Simulation summary

Si5Ge (space group P21) by DFT-HSE06 (remark: doubtful: it includes the strain energy of another functional's geometry) → enthalpy of mixing ΔH_mix with respect to pure P43212 germanium and P43212 silicon 17.01 meV atom⁻¹